Simulation summary

Compound & System & Theory & Remark & Result \\
\hline
freestanding (-101)-oriented monoclinic ZrO2 (P21/c) thin film with a thickness of 8 cation layers & 2x1 slab supercell without adsorbates & r2SCAN+rVV10 & not checked against measurements & surface formation energy (mean of both faces) 1.65 J/m^2; relative energy ΔE referenced to monoclinic P21/c bulk 456.5 meV per cation; absolute electrostatic potential energy difference between the vacuum regions on either side of the slab 0.00 eV \\
free-standing (110) slab of polar orthorhombic (Pca21) HfO2 with 8 cation layers & polar axis [001], H2O-covered surfaces (4 H2O/36 Å² each) & r2SCAN on r2SCAN+rVV10 geometries & the same calculation in r2SCAN+rVV10 missed its lab check & surface formation energy (mean of both faces, relative to the crystal and free H2O at 0 K) -0.67 J/m^2; ΔE per adsorbed H2O with respect to the clean film (negative when adsorption is favored) -1.421 eV \\
a free-standing (011) film of 8 cation layers cut from monoclinic (P21/c) Hf0.5Zr0.5O2 & Hf and Zr in alternate planes, with 3 × (O replaced by NH) on each face per 38 Å² cell & PBEsol on r2SCAN+rVV10 geometries & not checked against measurements & surface formation energy (mean of both faces, relative to the crystal and free NH3 and H2O at 0 K) 2.68 J/m^2; energy with respect to the bulk monoclinic (P21/c) phase and isolated NH3 and H2O molecules at 0 K 784.8 meV per cation; ΔE per O → NH substitution vs. the bare slab (NH3 in, H2O out, negative if favorable) 0.874 eV \\